Calculated properties

| compound | symmetry | method | largest local d moment surviving at long times in the paramagnet [Bohr magnetons] | maximum equal-time d-shell moment [Bohr magnetons] | m*/m_band |
|---|---|---|---|---|---|
| monoclinic NiVO4 | P2/c, no. 13 | PBEsol+DMFT | 0.855 | 1.401 | 2.875 |